Compound	Symmetry	System	Functional	Remark	Result
atokite (Pd$_3$Sn)	-	Mo-for-Pd substitution, 1 out of 24	HSE06	-	calculated highest occupied to lowest unoccupied eigenvalue gap 0.000 eV
HfZrIr$_6$Ge$_8$	Cm	-	PET-OMat-S (machine-learned potential)	-	polycrystalline shear wave velocity 1.978 km/s; elastic Debye temperature θ$_D$ 257.1 K
Mo$_3$Co$_3$Al$_2$ (10$\bar{1}$0)	R32	t$_{film}$ = 10.0 Å	PBEsol	-	electron work function 4.65 eV
ScZrTi$_2$P$_2$	I4mm	-	r2SCAN+SOC	-	near-Fermi-level density of states (DOS, window half-width ≈ 0.4 eV) 0.698 states/eV per atom
Co$_5$Ge$_3$ (10$\bar{1}$1)	P6$_3$/mcm	t$_{film}$ = 3.7 Å	r²SCAN	-	surface formation energy 1.25 J m⁻²
MnGaSn (001)	I4/mmm	t$_{film}$ = 6.1 Å	PBEsol	-	largest on-site spin moment 2.946 Bohr magnetons
In$_8$GaSn$_6$	R$\bar{3}$	Cd-for-In substitution (13-fold site), 1 out of 16	SCAN+rVV10	doubtful: it includes the strain energy of another functional's geometry	substitution energy 0.30 eV
OsO$_2$Cl$_2$	I4/mmm	two-dimensional crystal, thickness 1 layer	HSE06+D3(BJ)	-	electron work function 7.34 eV
Zr$_3$PtNi$_2$Zn$_3$	P31m	neutral Zr on the Ni site, 27-site supercell, all Δμ = 0 relative to the elemental phases	r²SCAN	-	energy of formation 2.91 eV
Rb$_2$ScInBr$_6$	R$\bar{3}$	neutral Rb monovacancy, calculated in a cell of 30 atoms	WC	-	net μ$_{spin}$ per cell 0.960 Bohr magnetons; largest on-site spin moment 0.196 Bohr magnetons
Mn5FeGeGa	Amm2	-	HSEsol	-	magnetization M 2.45 μB/atom
MgSc$_2$SnSi	Pmc2$_1$	-	r²SCAN	-	mean atomic volume 21.0 Å³ per atom
VPt4S3Se7	Cm	-	rVV10	-	near-Fermi-level density of states (DOS, window half-width ≈ 0.4 eV) 0.333 states/eV per atom; spin polarization ratio near the Fermi energy 49.42 %; largest on-site spin moment 1.403 Bohr magnetons
PdSnF$_6$	P$\bar{3}$1c	In-for-Pd substitution, 1 out of 6	optB88-vdW	doubtful: it includes the strain energy of another functional's geometry	substitution energy -4.58 eV
Mg$_8$SiSn$_3$	-	film with its surfaces parallel to the (111) planes, t ≈ 12 Å, outermost Mg atoms replaced with Hg	r²SCAN	doubtful	electron work function 4.04 eV
FeCoPt (100)	I4mm	t$_{film}$ = 5.3 Å	HSE12s	doubtful: it includes the strain energy of another functional's geometry	surface formation energy 1.48 J m⁻²